Crystal	Symmetry	Functional	Remark	Result
K2AmF7	C2/c	r2SCAN	-	electrons per atom (filled shells, K 3p) 6.0; band centre from the valence band top (filled shells, K 3p) -9.45 eV; electrons per atom (filled shells, Am 6d) 1.2; band centre from the valence band top (filled shells, Am 6d) -2.98 eV; electrons per atom (filled shells, Am 5f) 5.4; band centre from the valence band top (filled shells, Am 5f) -1.63 eV
monoclinic Sr3Sn2MoO9 (strontium tin molybdenum oxide)	C2/m	r2SCAN+U	-	mean spins with what they induce (Mo) 2 μB
orthorhombic Rb2Zn5As4 (rubidium zinc arsenide)	Cmcm	r2SCAN	-	elastic constant (C44) 23.0 GPa; elastic constant (C55) 29.6 GPa; elastic constant (C66) 30.0 GPa
monoclinic calcium pyroniobate	C2/m	r2SCAN	-	elastic constant (C46) 13.1 GPa
trigonal RuVCl6 (ruthenium vanadium chloride)	P31m	r2SCAN+U+rVV10	-	hole mass (in the ab plane) 3.7 m_e; hole mass (along c) 2.4 m_e
Li2LaCeSe4	P2/m	r2SCAN+rVV10	-	electron mass (normal to the bc plane) 0.64 m_e; electron mass (along b) 0.81 m_e; electron mass (along c) 0.84 m_e
BaMg(CO3)2	R-3m	r2SCAN	-	elastic constant (C11) 204 GPa; elastic constant (C12) 66.2 GPa; elastic constant (C13) 43.1 GPa; elastic constant (C33) 89.0 GPa; elastic constant (C44) 18.9 GPa; elastic constant (C14) 9.1 GPa
monoclinic intermetallic CaLaY4	C2/m	r2SCAN	-	states at the Fermi level 0.94 per eV per atom
Ti3Fe8Al	R3m	r2SCAN	-	states at the Fermi level per eV per atom of its element (Ti 3d) 0.56; states at the Fermi level per eV per atom of its element (Fe 3d) 0.48; states at the Fermi level per eV per atom of its element (Al 3p) 0.35
Mg2WMoO6	P21/c	r2SCAN+U	-	gap slope with pressure -2.7 meV/GPa; calculated gap slope with log volume 0.52 eV; calculated least direct gap slope with log volume 0.52 eV; log moment slope with log volume 0.09; hydrostatic bulk modulus 191 GPa
cubic Cs2AcPuO6 (cesium actinium plutonium oxide)	Fm-3m	r2SCAN	-	mean electron mass 28.00 electron masses
cubic intermetallic ScZrRuCu	F-43m	r2SCAN	metallic, and in good metals electrons carry most of the heat	electronic thermal conductivity by Wiedemann Franz at 300 K 38 W/(m K); bulk over shear modulus 3.00; longitudinal sound speed 5.28 km/s; transverse sound speed 2.54 km/s; mean sound speed 2.85 km/s; Debye temperature 330 K; minimum lattice thermal conductivity 0.87 W/(m K)